crystal & symmetry & method & result & expt. \\
\hline
Mn3CuAu & #107 & r2SCAN & spin polarisation of the current, negative for the minority spin 0.0 %; lowest plasma frequency of any direction 1.22 eV; highest plasma frequency of any direction 4.81 eV; resistivity times mean free path 17.2 10⁻¹⁶ Ω m²; resistivity times mean free path, along the best axis 11.9 10⁻¹⁶ Ω m²; resistivity times mean free path, along the worst axis 137.9 10⁻¹⁶ Ω m² & - \\
bismuth ferrite (BiFeO3) & #161 & LDA & largest atomic moment 3.18 μB; magnetisation 0.00 T & ordered moment 3.8 μB (for Fe, approximate); BiFeO3 (R3c): saturation magnetisation 0.01488 T (film, 298 K, weak ferromagnetism, maximum field 2387 kA/m) \\
SrPdGa3 & #63 & r2SCAN & volume 20.1 Å³ per atom & - \\
Cs2Rb2HgO2 & P3m1 & r2SCAN & magnetic moment 0.00 μB per atom & - \\